Compound, Symmetry, System, Functional, Remark, Result
amorphous Ga-Zn oxide (Ga:Zn = 1:1), -, "Zn atom (bonded to 3 O; to 4 O without the defect; 1.62 Å from the defect) at an O vacancy (charge 0; the missing O was bonded to 1 Ga and 2 Zn; nearest metals Ga at 1.5 Å, Zn at 1.6 Å, Zn at 1.7 Å, Zn at 3.5 Å and Zn at 3.6 Å)", r2SCAN, not checked against measurements; a learned potential made the glass; with the core hole its sign may differ, initial-state Zn 1s binding-energy shift (relative to its element's mean in the defect-free film) 0.77 eV; initial-state Zn 1s binding-energy shift (relative to the same atom without the defect) 1.08 eV
Mo3Si, Pm-3n, "self-supporting film (orientation (111), thickness 0.74 nm), 11 atomic layers, Si-terminated on both sides, T = 300 K, transport along [10-1]", PBEsol + non-self-consistent spin-orbit coupling on rescaled r2SCAN geometries, not checked against measurements, ballistic conductance per width (Fermi level shifted by -0.2 eV) 3.32 G₀/nm; ballistic conductance per width (Fermi level shifted by -0.1 eV) 2.82 G₀/nm; ballistic conductance per width (Fermi level shifted by +0.1 eV) 2.08 G₀/nm; ballistic conductance per width (Fermi level shifted by +0.2 eV) 2.05 G₀/nm
hydroxylated β-Ga2O3(010) surface with 5.8 terminal and 5.8 bridging OH groups per nm², -, "surface Ga atom (bonded to 4 O, and to F of the adsorbate; 1.8 Å below the adsorbate-free surface's top heavy atom) beside intact adsorbed MoF6, adsorbate coverage of 0.73 per nm²", r2SCAN ΔSCF on r2SCAN+rVV10 geometries, "its lab check passed, but had no case like this; its calibration, in a metal, may not carry over; at best metastable, as a reacted form is lower; a bond of the surface opens", "core-level Ga 2p3/2 binding energy (from the vacuum level of the adsorbate-free surface, calibrated to one measured line) 1122.97 eV"
amorphous-phase WO3, -, "reaction W-O + HF → W-F + H-O of one molecule with one W-O bond, with the unreacted molecule near a typical 1.94 Å bond between the W to be attacked (6 O neighbors) and the leaving O (2 W neighbors, bond angle 121°)", r2SCAN+rVV10, "a learned potential made the glass; its cells are open ones, with large voids", distance from the attacked W to the leaving O 1.94 Å; distance from the attacked W to the molecule's F 3.46 Å; distance from the molecule's F to the transferred H 0.94 Å; distance from the leaving O to the transferred H 3.12 Å
reaction Ni(iPr-amd)2* → Ni(iPr-amd)* + iPr-amd* on Al/Ni-terminated NiAl(110) precovered with 21.9 Ni per nm², -, "1.64 nm² cell, iPr-amd: N,N'-diisopropylacetamidinate", harmonic transition-state theory on optB88-vdW//rev-vdW-DF2, "the same calculation in rev-vdW-DF2 missed its lab check on clean surfaces' barriers; the barrier may be far too high, as the path may not begin at the reactant's lowest pose; the surface itself rearranges; the program warned about an electronic state; may be too fast, as any rise to the separated fragments isn't counted", log10 of the forward rate constant in s⁻¹ (200 °C) 6.2; log10 of the forward rate constant in s⁻¹ (300 °C) 7.2; log10 of the forward rate constant in s⁻¹ (400 °C) 8.0; log10 of the reaction probability per collision from the gas (300 °C) 0.0
amorphous In-Ga oxide (In:Ga = 1:1), -, "O atom (bonded to 1 In and 2 Ga; 3.04 Å from the defect) at an O vacancy (charge 0; the missing O was bonded to 2 In and 2 Ga; nearest metals In at 2.0 Å, Ga at 2.0 Å, Ga at 2.4 Å, In at 2.9 Å and In at 3.4 Å)", HSE06 on r2SCAN geometries, such values missed their lab check; a learned potential made the glass, quadrupole coupling C_Q of ¹⁷O 5.17 MHz
gas-phase dissociation MoCl(NCMe)2 → MoCl(NCMe) + MeCN, -, NCMe: acetonitrile, PBE0-D3(BJ)//ωB97X-D3(BJ), not checked against measurements; a ground state's spin is unsure, bond dissociation energy at 0 K 1.98 eV
"Ir(111), with a quarter layer of O in fcc hollows (2×2), after adsorbing 15.7 F per nm²", -, "removal of one surface atom as IrF6(g), 1.02 nm² cell", r2SCAN+rVV10, "not checked against measurements; a rebuilt layer, which a real surface needn't reach; an upper bound", "removal energy (at the easiest site found, with any ligands taken from the surface) 3.16 eV"
bare Co(0001), -, "C atom (in C4H9S; bonded to 2 H and 2 C; one of 2 alike) of reacted BuSH (split into C4H9S (on Co) and H (on Co)), coverage 1.19 per nm²", RPBE ΔSCF on r2SCAN+rVV10 geometries, not checked against measurements; other products may be lower; the hole is probably overscreened in this small cell, "core-level C 1s binding-energy shift (relative to C bonded to 2 H and 2 C in gaseous BuSH, the lower in binding energy of 2 such, after adding the adsorbate-free surface's work function) -1.16 eV"
amorphous SiO2 with a surface OH density of 4.1 nm⁻², -, "band of the O-H stretch of hydrogen-bonded OH bonded to Si (the lower in wavenumber of 2 such; one mode per cell) at the reacting site before the step O-H* + SiMe3(NC4H8) → O-SiMe2(NC4H8)* + CH4, 1.5 nm² per periodic cell", r2SCAN+rVV10, "not checked against measurements; one small patch, and a learned potential made the glass", "infrared intensity (per cell, field normal to the surface) 30 km/mol"
amorphous In-Ga-Zn oxide (In:Ga:Zn = 1:2:1), -, "H atom (neighbours Ga at 1.58 Å (which has 4 O), Zn at 1.89 Å (3 O); nearest O at 2.76 and 2.77 Å; H at 2.05 Å) at an O vacancy holding two H (charge 0; as two H on metals; the missing O was bonded to 1 In, 1 Ga and 1 Zn; nearest metals Zn at 1.8 Å, Ga at 2.1 Å, In at 2.6 Å, Ga at 3.1 Å and Ga at 3.2 Å)", LAK on r2SCAN geometries, "such values missed their lab check, which had only other elements; a learned potential made the glass", quadrupole coupling C_Q of ²H 0.084 MHz; field-gradient asymmetry η 0.17
clean (110) facet of RuO2, -, "ordered monolayer of the carboxylic acid C5H10O2 (R-COOH → RCOO* + H*, R = butyl, H* on a surface anion)", optB88-vdW on rev-vdW-DF2 geometries, "not checked against measurements; r2SCAN+rVV10's magnetism here may be an artefact; a small difference, which magnifies errors; at one density or more, without spin, though the layer may be magnetic", "reaction energy per added molecule (on going from 2.55 to 3.40 per nm², negative if favourable) -1.6 eV"